Simulation summary

- Ta4AlC3 MAX phase: r²SCAN+D4 (remark: the same as without the splitting, since it is a metal in r²SCAN+D4) frequency of the highest optical mode at Γ with LO–TO splitting 683 cm-1
- rock-salt lanthanum monosulfide: r²SCAN0 (remark: the same as without the splitting, since it is a metal in r²SCAN0) frequency of the highest optical mode at Γ with LO–TO splitting 267 cm-1
- 2H-WSe2 (space group P63/mmc): HSE06+D3 frequency of the highest optical mode at Γ with LO–TO splitting 329 cm-1
- trippkeite (copper(II) metaarsenite): HSEsol frequency of the highest optical mode at Γ with LO–TO splitting 837 cm-1
- hexagonal close-packed zinc: SCAN (remark: the same as without the splitting, since it has no polar mode) frequency of the highest optical mode at Γ with LO–TO splitting 133 cm-1
- orthorhombic antimony trisulfide: revPBE+D3 frequency of the highest optical mode at Γ with LO–TO splitting 327 cm-1
- cubic ZrO2 (space group Fm-3m): RPBE frequency of the highest optical mode at Γ with LO–TO splitting 621 cm-1, LO(Γ) frequency 621 cm-1; vs expt.: zone-centre LO phonon 680 cm⁻¹ (fluorite)
- Nb2AlC MAX phase (space group P63/mmc): revPBE+D3 (remark: the same as without the splitting, since it is a metal in revPBE+D3) frequency of the highest optical mode at Γ with LO–TO splitting 662 cm-1
- chalcopyrite zinc tin phosphide: RPBE frequency of the highest optical mode at Γ with LO–TO splitting 333 cm-1
- diamond-cubic germanium (space group Fd-3m): r²SCANh (remark: the same as without the splitting, since it has no polar mode) frequency of the highest optical mode at Γ with LO–TO splitting 303 cm-1; vs expt.: zone-centre LO phonon 300 cm⁻¹ (diamond, degenerate with TO)
- ZB indium phosphide: HSE06+D3 frequency of the highest optical mode at Γ with LO–TO splitting 358 cm-1, LO(Γ) frequency 358 cm-1; vs expt.: zone-centre LO phonon 345 cm⁻¹ (bulk reference value)
- monoclinic gallium telluride (space group C2/m): r²SCANh frequency of the highest optical mode at Γ with LO–TO splitting 287 cm-1